DFT results

Cu₂GeTeS₂ (space group #44) | the study of doping limits (r²SCAN+rVV10, against HSE06's band edges) | n-type doping limit below the conduction band minimum: 0.22 eV | p-type doping limit above the VBM: -0.54 eV
SnAuZnCuS₄ (space group #82) | the study of doping limits (r²SCAN+rVV10, against HSE06's band edges) | n-type doping limit below the conduction band minimum: 0.58 eV | p-type doping limit above the VBM: 0.57 eV
Al₅C₃N (space group #186) | the study of doping limits (r²SCAN, against HSE06's band edges) | n-type doping limit below the conduction band minimum: 0.45 eV | p-type doping limit above the VBM: 1.20 eV
Ga₂₇As₂₆N (space group #1) | the study of doping limits (r²SCAN, against HSE06's band edges) | n-type doping limit below the conduction band minimum: 0.01 eV | p-type doping limit above the VBM: -0.55 eV
stannite copper cadmium germanium selenide | the study of doping limits (r²SCAN+rVV10, against HSE06's band edges) | n-type doping limit below the conduction band minimum: 0.22 eV | p-type doping limit above the VBM: 0.07 eV
MgZnTeSe (space group R3m) | the study of doping limits (r²SCAN+rVV10, against HSE06's band edges) | n-type doping limit below the conduction band minimum: 0.274 eV | p-type doping limit above the VBM: -0.37 eV
GaHg₂AgTe₄ (space group #121) | the study of doping limits (r²SCAN, against HSE06's band edges) | n-type doping limit below the conduction band minimum: -0.25 eV | p-type doping limit above the VBM: 0.15 eV | larger of the n-type and p-type doping limits: 0.15 eV
Sr3GeO (space group Pnma) | the study of doping limits (r²SCAN, against HSE06's band edges) | n-type doping limit below the conduction band minimum: -0.37 eV | p-type doping limit above the VBM: -0.70 eV
La8Si5ON14 (space group P-1) | the study of doping limits (r²SCAN, against HSE06's band edges) | n-type doping limit below the conduction band minimum: 0.91 eV | p-type doping limit above the VBM: 1.54 eV
AuInSe2 (space group I-42m) | the study of doping limits (r²SCAN, against HSE06's band edges) | n-type doping limit below the conduction band minimum: 0.42 eV | p-type doping limit above the VBM: 0.32 eV | larger of the n-type and p-type doping limits: 0.42 eV
chalcopyrite silver indium selenide (space group #122) | the study of doping limits (r²SCAN+rVV10, against HSE06's band edges) | n-type doping limit below the conduction band minimum: -0.12 eV | p-type doping limit above the VBM: -0.02 eV
Cs2Ga2Sb2O7 (space group P-3m1) | the study of doping limits (r²SCAN, against HSE06's band edges) | n-type doping limit below the conduction band minimum: 0.71 eV
BiLu₃O₆ (space group #148) | the study of doping limits (r²SCAN, against HSE06's band edges) | n-type doping limit below the conduction band minimum: 2.18 eV | p-type doping limit above the VBM: 0.62 eV
CaSb₄Te₇ (space group #164) | the study of doping limits (r²SCAN+rVV10, against HSE06's band edges) | n-type doping limit below the conduction band minimum: 0.56 eV | p-type doping limit above the VBM: 0.21 eV
La₂OC₂N₄ (space group #15) | the study of doping limits (r²SCAN, against HSE06's band edges) | n-type doping limit below the conduction band minimum: 1.49 eV | p-type doping limit above the VBM: 2.28 eV
stannite InZn₂CuS₄ | the study of doping limits (r²SCAN, against HSE06's band edges) | n-type doping limit below the conduction band minimum: 0.44 eV | p-type doping limit above the VBM: 0.43 eV | doping limit (lesser of n-type and p-type): 0.43 eV
BeGeAs₂ (space group #122) | the study of doping limits (r²SCAN, against HSE06's band edges) | n-type doping limit below the conduction band minimum: 0.14 eV | p-type doping limit above the VBM: -0.46 eV | doping limit (lesser of n-type and p-type): -0.46 eV
M-YTaO4 (space group C2/c) | the study of doping limits (r²SCAN, against HSE06's band edges) | n-type doping limit below the conduction band minimum: 0.44 eV | p-type doping limit above the VBM: 1.16 eV
SnSi₄Te₄Se (space group #160) | the study of doping limits (r²SCAN, against HSE06's band edges) | n-type doping limit below the conduction band minimum: 0.94 eV | p-type doping limit above the VBM: -0.33 eV
Ga₄HgAs₄S (space group #160) | the study of doping limits (r²SCAN+rVV10, against HSE06's band edges) | n-type doping limit below the conduction band minimum: 0.03 eV | p-type doping limit above the VBM: 0.64 eV | larger of the n-type and p-type doping limits: 0.64 eV
SnAlCuSe₄ (space group #82) | the study of doping limits (r²SCAN, against HSE06's band edges) | n-type doping limit below the conduction band minimum: 0.52 eV | p-type doping limit above the VBM: 0.36 eV
Ag2HgSnTe3S (space group Cm) | the study of doping limits (r²SCAN+rVV10, against HSE06's band edges) | n-type doping limit below the conduction band minimum: 0.06 eV | p-type doping limit above the VBM: 0.14 eV
orthorhombic barium disilicide | the study of doping limits (r²SCAN, against HSE06's band edges) | n-type doping limit below the conduction band minimum: -0.623 eV
orthorhombic zinc silicon nitride (space group #33) | the study of doping limits (r²SCAN, against HSE06's band edges) | n-type doping limit below the conduction band minimum: 0.75 eV | p-type doping limit above the VBM: 1.45 eV | doping limit (lesser of n-type and p-type): 0.75 eV
open-framework silicon (Si24) | the study of doping limits (r²SCAN, against HSE06's band edges) | n-type doping limit below the conduction band minimum: -1.15 eV | p-type doping limit above the VBM: -1.12 eV | doping limit (lesser of n-type and p-type): -1.15 eV
Mg2C3 (space group C2/m) | the study of doping limits (r²SCAN, against HSE06's band edges) | n-type doping limit below the conduction band minimum: 0.11 eV | p-type doping limit above the VBM: 0.32 eV
SnCdCu₂Te₂Se₂ (space group #42) | the study of doping limits (r²SCAN, against HSE06's band edges) | n-type doping limit below the conduction band minimum: 0.04 eV | p-type doping limit above the VBM: -0.04 eV
In₂Ba₃O₅F₂ (space group #139) | the study of doping limits (r²SCAN, against HSE06's band edges) | n-type doping limit below the conduction band minimum: 1.00 eV | p-type doping limit above the VBM: 0.46 eV
Bi₂Sr₂Te₅ (space group #164) | the study of doping limits (r²SCAN+rVV10, against HSE06's band edges) | n-type doping limit below the conduction band minimum: 0.21 eV | p-type doping limit above the VBM: 0.25 eV
In₃CuP₂S₂ (space group #115) | the study of doping limits (r²SCAN+rVV10, against HSE06's band edges) | n-type doping limit below the conduction band minimum: -0.09 eV | p-type doping limit above the VBM: 0.41 eV
CeSiO4 (space group I41/amd) | the study of doping limits (r²SCAN, against HSE06's band edges) | n-type doping limit below the conduction band minimum: -1.11 eV | p-type doping limit above the VBM: 1.23 eV
LiTl2CuSe4 (space group I-4) | the study of doping limits (r²SCAN, against HSE06's band edges) | n-type doping limit below the conduction band minimum: -0.41 eV | p-type doping limit above the VBM: 0.20 eV | doping limit (lesser of n-type and p-type): -0.41 eV